W (110), bare, reaction Hf(NMe2)4 → C8H23HfN4* + H* (by C-H scission; Hf(NMe2)4 = tetrakis(dimethylamido)hafnium) at a full inhibitor layer of CF3COOH (bound by CF3COOH → C2OF3* + O* + ½ H2; 3.4 per nm²), surface cell area 1.48 nm², p = 10 Pa by transition-state theory on rev-vdW-DF2//r2SCAN+rVV10 (remark: not checked against measurements; a product has no bond to the surface, and might desorb; from a constrained structure, not a true saddle; with estimated vibrations) -> common logarithm of the rate coefficient for the reverse process (per second) at 250 °C 9.3
amorphous In-Ga-O with In:Ga = 2:1, O atom (neighbours Ga at 1.86 Å (which has 5 O), Ga at 1.89 Å (6 O), In at 2.12 Å (5 O); 3.18 Å from the defect) at an O vacancy (charge +1; the missing O was bonded to 1 In and 2 Ga; nearest metals Ga at 2.0 Å, In at 2.1 Å, Ga at 2.6 Å, Ga at 2.9 Å and In at 3.6 Å) by r2SCAN (remark: a learned potential made the glass; the structure isn't a minimum in HSE06; it may ionize in a larger cell; this form is never the stable one in HSE06) -> atomic s spin population ρ<sub>s</sub> in the PAW sphere 0.007 electrons, α minus β p-electron population in the atom's PAW sphere 0.041 electrons
amorphous In-Ga-Zn oxide (In:Ga:Zn = 1:3:6), Zn atom (bonded to 4 O; 3.12 Å from the defect) at interstitial H (charge -1; as a hydroxyl; nearest metals Ga at 2.3 Å, Zn at 2.4 Å, Zn at 2.5 Å, Zn at 2.6 Å and Zn at 2.6 Å) by HSE06 on r2SCAN geometries (remark: such values missed their lab check; a learned potential made the glass; metals trap two of the electrons, and in HSE06 such forms are almost never as stable as charge +1; includes a lasting rearrangement of the glass) -> ⁶⁷Zn NQCC (C_Q) 18.9 MHz
isolated neutral Cl–Rb atom pair, lowest-lying state found, rV(r)/(Z_1Z_2) in atomic units by scalar-relativistic r2SCAN (remark: not checked against measurements) -> screening function χ at an internuclear separation of 0.5 Å 0.0674, screening function χ at an internuclear separation of 0.6 Å 0.0460, screening function χ at an internuclear separation of 0.7 Å 0.0335, screening function χ at an internuclear separation of 0.8 Å 0.0252, screening function χ at an internuclear separation of 0.9 Å 0.0191, screening function χ at an internuclear separation of 1 Å 0.0142
the gas-phase dissociative ionization e⁻ + RhCp(C2H4)2 → RhCp(C2H4) + C2H4⁺ + 2 e⁻ by B2GP-PLYP-D3(BJ)//ωB97X-D3(BJ) (remark: not checked against measurements) -> minimum energy thermochemically required for the reaction at 0 K 12.15 eV
amorphous In-Ga-O with In:Ga = 1:2, O atom (bonded to 3 Ga; to 1 In and 2 Ga without the defect; 3.06 Å from the defect) at an O vacancy (charge 0; the missing O was bonded to 1 In and 2 Ga; nearest metals Ga at 1.6 Å, Ga at 1.8 Å, In at 2.2 Å, Ga at 3.2 Å and Ga at 3.5 Å) by r2SCAN (remark: such values missed their lab check; a learned potential made the glass) -> electric quadrupole coupling constant C_Q of the O-17 nucleus 5.45 MHz, asymmetry parameter η of the electric field gradient tensor 0.66
alpha-quartz SiO<sub>2</sub>, As<sub>Si</sub>–B<sub>Si</sub> complex, charge -1, spin 1/2, about C1 symmetry, nucleus: O with 1 Si at 1.60 Å and 1 As at 1.89 Å, 1.89 Å from the atom with the most spin by PBEsol on HSE06 geometries (remark: this charge is never the stable one) -> ¹⁷O A<sub>iso</sub> -138 MHz, ¹⁷O dipolar hyperfine coupling T (A∥ = a<sub>iso</sub> + 2T) -34.1 MHz, ¹⁷O NQCC -5.37 MHz, Voronoi spin population of the atom 0.213 electrons
fluorinated α-Al<sub>2</sub>O<sub>3</sub>(0001) with 15.3 F/nm², reaction Al* + F* + HNMe2(g) → Al(NMe2)* + HF(g) at a top Al atom (originally bonded to 3 O and 3 F), 1.37 nm² slab cell by rev-vdW-DF2//r2SCAN+rVV10 (remark: not checked against measurements) -> ligand uptake energy (negative = exothermic) 1.97 eV
gaseous Ru(CO)4(OH2), name: aquatetracarbonylruthenium by r2SCAN-D4//ωB97X-D3(BJ) (remark: not checked against measurements) -> ionization energy without geometry relaxation 8.01 eV, adiabatic ionisation energy 7.11 eV, vertical electron affinity 1.03 eV, EA (adiabatic, anion made up of loosely associated fragments) 2.04 eV, vertical detachment energy of the anion (weakly bound fragments) 3.26 eV
Cu substituting for Ni at the Σ9 (221)[1-10] symmetric tilt grain boundary in CsCl-type NiAl, substituting for Ni 2.8 Å from the boundary plane, one solute atom per 0.74 nm² by r2SCAN (remark: not checked against measurements) -> E<sub>seg</sub> vs. substitutional solute in bulk NiAl (E<sub>seg</sub> < 0: segregation favored) -0.14 eV
a-In–Ga–Zn–O with cation ratio In:Ga:Zn = 1:1:4, O atom (neighbours Zn at 1.91 Å (which has 4 O), Zn at 1.93 Å (4 O), Zn at 2.02 Å (3 O), Zn at 2.14 Å (3 O); 2.83 Å from the defect) at an O vacancy (charge 0; the missing O was bonded to 4 Zn; nearest metals Zn at 1.7 Å, Zn at 1.9 Å, Zn at 1.9 Å, Zn at 3.0 Å and In at 3.4 Å) by r2SCAN (remark: such values missed their lab check; a learned potential made the glass; the sign means little, as η is near 1) -> electric quadrupole coupling constant C_Q of the O-17 nucleus 2.39 MHz, asymmetry parameter η of the electric field gradient tensor 0.88
F occupying the oxygen site in underdense a-InGaZnO<sub>4</sub> (ρ = 5.24 g cm⁻³), averaged over sites by DD-PBE0 (remark: a learned potential made the glass; not checked against measurements; some of its traps are shallow in r2SCAN, and may ionise in a larger cell) -> (-/+) CTL below the CBM 0.02 eV
Al(CH<sub>2</sub>CHCH<sub>2</sub>)(N(CH<sub>3</sub>)<sub>2</sub>)2 adsorbed on the (110) surface of IrAl terminated by both Al and Ir by rev-vdW-DF2 (remark: this method missed its lab check on binding energies) -> Gibbs adsorption energy within the harmonic approximation at 200 °C and 10 Pa -1.80 eV, Gibbs adsorption energy within the harmonic approximation at 300 °C and 10 Pa -1.44 eV, Gibbs adsorption energy within the harmonic approximation at 400 °C and 10 Pa -1.08 eV
reaction AlCl₃(OH₂)(g) → AlCl₃(g) + H₂O(g) by ωB97M-V//ωB97X-D3(BJ) (remark: not checked against measurements) -> bond dissociation energy at 0 K 1.12 eV
aqueous conversion of [Co(SO4)(H2O)5] (octahedral, quartet, ligand bound by 1 sulfuryl O) to [Co(SO4)(H2O)4] (octahedral, quartet, ligand bound by 2 sulfuryl O), balanced by liquid water; ligand, in any protonation state: sulfate by PBE0-D3(BJ)/SMD//B3LYP-D4 with no outer waters (remark: not checked against measurements) -> standard Gibbs free energy change at 25 °C 9.9 kJ mol⁻¹
gas-phase reaction MoO2I → MoO2 + I by a collision-limit estimate on ωB97M-V//PBE0-D3(BJ) with Lindemann falloff (remark: not checked against measurements) -> log10 of the upper-bound first-order rate constant (s⁻¹) at 300 °C under 100 Pa of N<sub>2</sub> -14.1